Computed values

Task: estimate the r²SCAN result for Zr2TaC2N (P-3m1) (remark: doubtful: it includes the strain energy of another functional's geometry).
Answer: E_form -1.3 eV per atom

Q: What does GGA-PBEsol give for ScAlN2 (P3m1)?
A: The E_form is -1.6 eV per atom.

Task: estimate the GGA-PBEsol result for HfZrC (R3m).
Answer: E_form -0.7 eV per atom

Task: estimate the optB88-vdW result for CaZn5 (P6/mmm).
Answer: E_form -0.3 eV per atom
As measured, it has a formation enthalpy of -138.1 kJ/mol (ξ).